Calculated properties

| formula | space group | functional | net magnetic moment [μB per atom] |
|---|---|---|---|
| MoCuAl2 | P4/mmm | r²SCAN | 0.00 |
| cubic lanthanum cerium oxide (LaCe3O4) | #221 | r²SCAN+U | 0.00 |
| La6ScIn2 | C2/m | r²SCAN | 0.00 |
| orthorhombic CrCoIr2 intermetallic | #38 | r²SCAN | 0.06 |
| CsCrVCl6 | P312 | r²SCAN+U+rVV10 | 0.67 |
| monoclinic sodium chromium neptunium oxide (Na2CrNpO6) | #14 | r²SCAN | 0.30 |
| orthorhombic Zr6Fe2Ir intermetallic | #71 | r²SCAN | 0.00 |
| Co3Pd | Pm-3m | r²SCAN | 1.52 |
| rhombohedral Sc4NiRh2Pt intermetallic | #166 | r²SCAN | 0.00 |
| monoclinic strontium neptunium zirconium oxide (Sr2NpZrO6) | #12 | r²SCAN | 0.00 |
| tetragonal thallium silver copper fluoride (TlAgCu2F8) | #97 | r²SCAN | 0.00 |
| monoclinic magnesium chromium oxide (Mg2Cr2O7) | #12 | r²SCAN+U | 0.18 |
| rhombohedral rubidium plutonium fluoride (RbPuF6) | #148 | r²SCAN+U | 0.38 |
| monoclinic thallium copper plutonium selenide (Tl2Cu2PuSe4) | #12 | r²SCAN+rVV10 | 0.00 |
| cubic strontium manganese chromium oxide (Sr2MnCrO6) | #225 | r²SCAN+U | 0.10 |
| MnSnF4 | C2 | r²SCAN+U+rVV10 | 0.00 |
| orthorhombic Fe5Co intermetallic | #65 | r²SCAN | 2.51 |
| V6MoFe5 | Immm | r²SCAN | 0.30 |
| tetragonal VRhPt2 intermetallic | #123 | r²SCAN | 0.17 |
| triclinic silver iron vanadium oxide (AgFeV2O7) | #2 | r²SCAN+U | 0.00 |
| orthorhombic TiNb2Sn intermetallic | #40 | r²SCAN | 0.00 |
| monoclinic yttrium iron carbide (Y2Fe2C3) | #12 | r²SCAN | 0.00 |
| tetragonal Fe5Ni2Ir intermetallic | #139 | r²SCAN | 2.16 |
| Gd3Os | Pnma | r²SCAN | 0.00 |